{"formula": "silicon nitride (Si₃N₄)", "sg": "C2/m", "xc": "HSE", "computed energy band gap [eV]": 4.62, "measured": "Si3N4 (amorphous): band gap = 5.0 eV (298 K)"}
{"formula": "Ca2NF", "sg": "I41/amd", "xc": "r²SCAN", "shear modulus G [GPa]": 54, "Young's modulus (Y) [GPa]": 130}